Simulation summary

At the r2SCAN+rVV10 level, a regular Ge-Ge bond near the interface of nitrided GeO2 on Ge(001) (1.1 Å into the Ge from interface 2, total charge 0, reaction: among the atoms of Ge-Ge + NH3, a step that breaks Ge-N, Ge-Ge and N-H and forms Ge-H, Ge-H, Ge-O and Ge-N) (remark: one path at one site in one model; a more direct path may be much lower; an end point may not be fully relaxed; more than one step, with one saddle converged; not checked against measurements) shows a saddle-point energy relative to the neutral site and NH3 at infinite separation of 1.92 eV.